Compound; Space group; Method; N(E) within ~0.2 eV of EF [states/eV per atom]; Average electron speed at the Fermi level [10⁵ m/s]
MoZr2Ca; P4/mmm, #123; PBEsol+SOC; 0.961; 2.444